Calculated properties

crystal	system	theory	remark	result
the 180° domain wall on (10-10) in wurtzite LiI	the zigzag inversion boundary IDB*, at +3% biaxial strain across the polar axis	r²SCAN+rVV10	not checked against measurements	domain wall energy 19.7 mJ/m²; ΔE‡ for a one-step displacement of the whole domain wall, per wall area 41.2 mJ/m²; electric field that suppresses the barrier to collective motion of the entire domain wall at 0 K 9.4 MV/cm; ΔP between the adjacent domains 39.7 μC cm⁻²
the 180° domain wall on (110) in polar orthorhombic (Pca21) ZrO2	with the tetragonal pattern kept and the polar layers in register	r2SCAN meta-GGA	not checked against measurements	domain wall energy 265.9 mJ/m²; areal energy barrier for the whole domain wall to move by one step, oxygen not leaving its cation tetrahedron 34.8 mJ/m²; polarization change across the domain wall, O staying in its cation tetrahedron 103.1 μC cm⁻²